## LiAl(CN₂)₂ (#60)
r²SCAN results
mean atomic volume: 9.9 Å3/atom

## KLi₂Cu₃As₂ (#166)
r2SCAN+rVV10 results
E_form: -0.35 eV per atom

## LaAu₄ (#139)
r2SCAN+rVV10 results
mean atomic volume: 21.3 Å3/atom

## ThSiO₄ (#141)
PBEsol, Reuss's bound at 300 K results
PBEsol Reuss bulk modulus KR at 300 K: 167 GPa

## Pb₂SiN₄ (#227)
r²SCAN results
mean atomic volume: 12.7 Å3/atom

## YbRu₂P₂ (#139)
phonons alone in r2SCAN, at 300 K results
electron λ_mfp (300 K, r2SCAN): 14.1 nm

## CsNaPdP₂ (#63)
r2SCAN+rVV10 results
lowest optical phonon frequency at Γ: 55 cm-1
highest zone-centre vibrational frequency including the LO shift: 509 cm-1

## AgLuTe₂ (#118)
r²SCAN results
ion-clamped dielectric constant: 10.34
lowest optical phonon frequency at Γ: 16 cm-1
highest phonon frequency: 155 cm-1

## ZnTe (F-43m), start: PBE
G0W0 from PBE results
minimum direct band gap from G0W0 on top of PBE: 2.35 eV
PBE-based G0W0 lowest direct band gap minus fundamental band gap: 0.00 eV
observed: band gap 2.28 eV (298 K)

## KNa₂Sb (#225)
r2SCAN+rVV10 results
mean atomic volume: 28.2 Å3/atom

## BaRuRhB₂ (#119)
phonons alone in PBEsol, at 300 K results
electron mean free path at 300 K: 3.7 nm

## BiSb₂Te (#166)
r²SCAN results
solar-weighted absorptance of a planar surface: 5 %
LSPR quality factor −ε′/ε″ (λ = 350 nm): 7.47
reflectivity at 350 nm: 92 %
light transmittance τv of a layer of thickness 10 nm under daylight illumination: 25 %
polarised reflectance contrast ΔR at 350 nm: 2 points